O vacancy plus added H and F near the interface between amorphous Al₂O₃ and the amorphous SiO₂ beneath it, 1.2 Å into the amorphous Al2O3 from interface 1 by HISS (remark: one site in one model; a nearby site is lower; a lower state of another sort isn't counted; includes a wider rearrangement of the stack; a lower structure may be missing; not checked against measurements) -> defect passivation energy versus isolated H₂ and F₂ molecules, negative if exothermic, EF at mid-gap of amorphous Al₂O₃ -5.59 eV, energy of passivation by HF (exothermic if negative), Fermi level at gap centre of amorphous Al₂O₃ -2.55 eV